Calculated properties

Within harmonic transition-state theory on r²SCAN+rVV10//rev-vdW-DF2, the reaction Ru(Cp)* + O* → Ru(cyclo[CCHCHCHCH])* + OH* on Ru(0001) (remark: the same calculation in rev-vdW-DF2 missed its lab check on barriers) is found to have a 200 °C forward rate constant per site at unit coverages, log10(k/s⁻¹) of -6.6, a 300 °C forward rate constant per site at unit coverages, log10(k/s⁻¹) of -3.4, a 400 °C forward rate constant per site at unit coverages, log10(k/s⁻¹) of -1.1 and a log10 kb (s⁻¹ per site, unit coverages) at 300 °C of 1.6.
the surface reaction CHCHCHCH(ads) + O(ads) → CHCHCHC(ads) + OH(ads) on Mo(110) was studied in harmonic transition-state theory on RPBE//rev-vdW-DF2, where its 200 °C forward rate constant per site at unit coverages, log10(k/s⁻¹) equals 0.3, its 300 °C forward rate constant per site at unit coverages, log10(k/s⁻¹) equals 2.5, its 400 °C forward rate constant per site at unit coverages, log10(k/s⁻¹) equals 4.1 and its log10 kb (s⁻¹ per site, unit coverages) at 300 °C equals 9.2.